DFT results

saddle point for the gas-phase Ta(OH)2I3 + H2O → Ta(OH)3I2 + HI protonolysis reaction, step 2 of the 2-step path with 2S+1 = 1
functional: ωB97X-D3(BJ)
Ta-I distance (bond that the reaction breaks): 4.32 Å
Ta-I Mayer bond order (bond that the reaction breaks): 0.03
H-O distance (bond that the reaction breaks): 1.29 Å
H-O Mayer bond order (bond that the reaction breaks): 0.33
Ta-O distance (bond that the reaction forms): 2.03 Å
Ta-O Mayer bond order (bond that the reaction forms): 0.78